DFT results

| compound | symmetry | case | functional | remark | ⁶⁹Ga isotropic hyperfine coupling [MHz] | axial hyperfine coupling constant b of ⁶⁹Ga (with A∥ = a + 2b) [MHz] |
|---|---|---|---|---|---|---|
| wurtzite GaN | P63mc | Re on Ga's site, charge +3, spin 1/2, about Cs symmetry, nucleus: Ga with 4 N at 1.92 to 2.08 Å, 3.28 Å from the atom with the most spin, mean of 2 alike | r²SCAN on HSE06 geometries | the isotropic part lacks core polarization; in a test radical the isotropic part was over 25% off the all-electron value | 53.4 | 6.17 |
| zinc-blende gallium arsenide | F-43m | complex formed by substitutional Si on the As site and a missing Ga atom, charge -1, spin 1/2, about Cs symmetry, nucleus: Ga with 4 As at 2.45 to 2.48 Å, 6.04 Å from the atom with the most spin, mean of 2 alike | r²SCAN on HSE06 geometries | this charge is never the stable one; the isotropic part lacks core polarization; in a test radical the isotropic part was over 25% off the all-electron value | 66.2 | 4.94 |